Task: estimate the r²SCAN+rVV10 result for LaVF6 (space group R-3).
Answer: density 5.37 g/cm³, energy above the convex hull of competing phases 52 meV/atom and cohesive energy Ec 5.69 eV atom⁻¹

Q: What does DFT (r2SCAN) give for SrGe(BO3)2 (space group P21/c, #14)?
A: The density is 4.26 g/cm³, the energy above the convex hull of competing phases is 55 meV/atom and the cohesive energy Ec is 6.06 eV atom⁻¹.

Q: What does r²SCAN+U give for MnFeIn2O6 (space group P1, #1)?
A: The density is 6.37 g/cm³ and the energy above the convex hull of competing phases is 51 meV/atom.

Task: estimate the r²SCAN+U result for tavorite-type Fe(SO4)F (space group C2/c, #15).
Answer: density 3.42 g/cm³

Q: What does DFT (r2SCAN) give for CaTi6O13 (space group P-1, #2)?
A: The density is 3.47 g/cm³, the energy above the convex hull of competing phases is 124 meV/atom and the cohesive energy Ec is 6.59 eV atom⁻¹.

Task: estimate the r²SCAN+rVV10 result for Cr3TiO6 (space group P1).
Answer: density 5.09 g/cm³, energy above the convex hull of competing phases 31 meV/atom, cohesive energy Ec 5.97 eV atom⁻¹ and N(EF) 0.04 per eV per atom

Q: What does r²SCAN+rVV10 give for Cs2AgGaBr6 (space group P21/m, #11)?
A: The density is 4.28 g/cm³, the energy above the convex hull of competing phases is 58 meV/atom and the cohesive energy Ec is 2.96 eV atom⁻¹.

Task: estimate the r²SCAN+U+rVV10 result for Co2TiO4 (space group Fd-3m).
Answer: density 5.10 g/cm³
In experiments on Co2TiO4 (cubic, Fd-3m), the density is 5.1 g/cm³ (298 K).

Task: estimate the DFT (r2SCAN) result for Sm30O44(O2) (space group Cm, #8).
Answer: density 7.68 g/cm³ and energy above the convex hull of competing phases 25 meV/atom

Q: What does DFT (PBE) give for NaBi3O4I2 (space group Cmcm)?
A: The density is 7.21 g/cm³, the energy above the convex hull of competing phases is -33 meV/atom and the cohesive energy Ec is 3.56 eV atom⁻¹.

Task: estimate the r²SCAN+U result for perovskite DyVO3.
Answer: density 7.77 g/cm³ and energy above the convex hull of competing phases -59 meV/atom

Task: estimate the DFT (r2SCAN) result for RuCu4Zn2 (space group R-3m, #166).
Answer: density 9.35 g/cm³, energy above the convex hull of competing phases 94 meV/atom, cohesive energy Ec 3.53 eV atom⁻¹ and N(EF) 0.39 per eV per atom

Task: estimate the DFT (r2SCAN) result for LiTiIrSn (space group F-43m, #216).
Answer: density 9.83 g/cm³, energy above the convex hull of competing phases -84 meV/atom and cohesive energy Ec 4.92 eV atom⁻¹

Q: What does r²SCAN+U+rVV10 give for CsMoCl3 (space group C2/c, #15)?
A: The density is 3.75 g/cm³ and the energy above the convex hull of competing phases is 126 meV/atom.

Task: estimate the r²SCAN+U+rVV10 result for Mn2FeCl6 (space group P42/mnm, #136).
Answer: density 3.19 g/cm³ and energy above the convex hull of competing phases 14 meV/atom

Task: estimate the DFT (r2SCAN) result for YbO (space group P63/mmc, #194) (no spin).
Answer: density 11.19 g/cm³, cohesive energy Ec 5.36 eV atom⁻¹ and N(EF) 0.35 per eV per atom